Within HSE06, triclinic Mn11ScGe11BO36 [No. 1] (remark: the magnetic order is undecided) is found to have a magnetic moment of 0.08 μB/atom. Within r²SCAN, orthorhombic TiIr2 [No. 63] is found to have a magnetic moment of 0.00 μB/atom. Within r²SCAN, orthorhombic CsSc3O5 [No. 38] is found to have a magnetic moment of 0.00 μB/atom. trigonal BaLa11 [No. 164] was studied in GGA-PBEsol, where its magnetic moment equals 0.00 μB/atom. Within r²SCAN, AgTa7S14 [P63/m] is found to have a magnetic moment of 0.00 μB/atom. Mg2HgZnO4 [Pmn21] was studied in HSE06, where its magnetic moment equals 0.00 μB/atom. triclinic Mn8PdSi15O40 [No. 2] was studied in r2SCAN+U (remark: the magnetic order is undecided), where its magnetic moment equals 0.00 μB/atom. Within r²SCAN, Ca2PbSnSi2O10 [P21/c] is found to have a magnetic moment of 0.00 μB/atom.